{"compound": "trigonal Sc2B", "space_group": "P-3m1, no. 164", "method": "RPA@r²SCAN", "formation energy from the elements [eV/atom]": -0.02}
{"compound": "orthorhombic Ba2Mn4Pb3Ge", "space_group": "Amm2, no. 38", "method": "MACE-MPA-0 (machine-learned potential)", "remark": "not the ground state", "formation energy from the elements [eV/atom]": -0.03}
{"compound": "tetragonal Ga2S2Te", "space_group": "I41md, no. 109", "method": "HSE06 hybrid DFT", "formation energy from the elements [eV/atom]": -0.68}
{"compound": "CaY2Au3", "space_group": "P4/mmm", "method": "SCAN+rVV10", "formation energy from the elements [eV/atom]": -1.07}
{"compound": "tetragonal Sc3Ni2Ga", "space_group": "P4/mmm, no. 123", "method": "WC", "remark": "doubtful: it includes the strain energy of another functional's geometry", "formation energy from the elements [eV/atom]": -0.56}
{"compound": "tetragonal MoCo2NiAl2", "space_group": "I4mm, no. 107", "method": "optPBE-vdW", "formation energy from the elements [eV/atom]": -0.40}
{"compound": "tetragonal Zr3TiTa4Si4", "space_group": "I4mm, no. 107", "method": "HSE06 hybrid DFT", "formation energy from the elements [eV/atom]": -0.74}
{"compound": "rhombohedral Cd3MgSTe3", "space_group": "R3m, no. 160", "method": "GGA-PBEsol", "formation energy from the elements [eV/atom]": -0.52}
{"compound": "RbKMg2As2", "space_group": "P4mm", "method": "PET-OMat-S (machine-learned potential)", "formation energy from the elements [eV/atom]": -0.66}
{"compound": "orthorhombic In3AsSb2", "space_group": "Imm2, no. 44", "method": "PET-MAD-S 1.6 (machine-learned potential)", "formation energy from the elements [eV/atom]": -0.27}
{"compound": "orthorhombic TiTa2C2", "space_group": "Immm, no. 71", "method": "r2SCAN meta-GGA", "formation energy from the elements [eV/atom]": -0.77}
{"compound": "monoclinic Cs2Ac2Se3S", "space_group": "Pm, no. 6", "method": "r2SCAN meta-GGA", "formation energy from the elements [eV/atom]": -2.13}
{"compound": "trigonal CsKLi2Te2", "space_group": "P-3m1, no. 164", "method": "vdW-DF", "formation energy from the elements [eV/atom]": -1.21}
{"compound": "triclinic Cu2ZnSnS3Se", "space_group": "P1, no. 1", "method": "GGA-PBEsol", "formation energy from the elements [eV/atom]": -0.46}
{"compound": "CaN2Cl2", "space_group": "C2/m", "method": "optB86b-vdW", "formation energy from the elements [eV/atom]": -1.60}
{"compound": "rhombohedral CaFeBiHfO6", "space_group": "R3, no. 146", "method": "MS-B86bl", "remark": "not the ground state", "formation energy from the elements [eV/atom]": -2.13}
{"compound": "cubic CrFe4Pd", "space_group": "F-43m, no. 216", "method": "HSE06 hybrid DFT", "formation energy from the elements [eV/atom]": 0.13}
{"compound": "rhombohedral Sr2AuCu", "space_group": "R3m, no. 160", "method": "DFT-LDA", "remark": "doubtful: it includes the strain energy of another functional's geometry", "formation energy from the elements [eV/atom]": -0.37}
{"compound": "cubic Cd3ZnO4", "space_group": "P-43m, no. 215", "method": "MACE-MPA-0 (machine-learned potential)", "formation energy from the elements [eV/atom]": -1.23}
{"compound": "tetragonal Sc2TiNbGe2", "space_group": "P-4m2, no. 115", "method": "WC", "remark": "doubtful: it includes the strain energy of another functional's geometry", "formation energy from the elements [eV/atom]": -0.74}
{"compound": "tetragonal Cs2TiBr5I", "space_group": "I4mm, no. 107", "method": "r²SCAN+rVV10", "formation energy from the elements [eV/atom]": -1.91}
{"compound": "cubic Cs2YAgBr6", "space_group": "Fm-3m, no. 225", "method": "GGA-PBEsol", "formation energy from the elements [eV/atom]": -1.71}
{"compound": "tetragonal LiZn2GaSe4", "space_group": "I-42m, no. 121", "method": "SCAN", "remark": "doubtful: it includes the strain energy of another functional's geometry", "formation energy from the elements [eV/atom]": -0.89}
{"compound": "cubic Au3AsSe4", "space_group": "P-43m, no. 215", "method": "SevenNet-0 (machine-learned potential)", "formation energy from the elements [eV/atom]": -0.04}